formula & space group & theory & result \\
\hline
K$_{2}$SiO$_{2}$S & #2 & r2SCAN shifted to the HSE06 gap & n(0) 1.69; optical permittivity ε$_{opt}$ 2.84; index of refraction at 589 nm 1.71; birefringence in the long-wavelength limit 0.105; birefringence at a wavelength of 589 nm 0.115; Abbe no. 37 \\
BaCo$_{2}$(PO$_{4}$)$_{2}$ & #14 & r2SCAN+U shifted to the HSE06 gap & threshold energy for direct absorption of 1 per micrometer 5.12 eV; theoretical blueshift of the absorption onset from the bandgap 0.13 eV; threshold energy for direct absorption of 10 per micrometer 6.15 eV; α at 589 nm (direct transitions only) 0.00 per μm; ideal solar cell efficiency η (thickness L = 0.5 μm, direct absorption) 0.0 % \\
NaReBr$_{6}$ & #12 & r2SCAN+rVV10 & 5d orbital population per Re atom (occupied states) 5.1; barycentre of the filled part of the Re 5d band referenced to the Fermi energy -3.41 eV; 4p orbital population per Br atom (occupied states) 5.3; barycentre of the filled part of the Br 4p band referenced to the Fermi energy -2.27 eV \\
ThRuIn & #12 & DFT (r2SCAN) & interband ε$_{2}$ at 3 eV 15; interband ε$_{2}$ at 5 eV 11 \\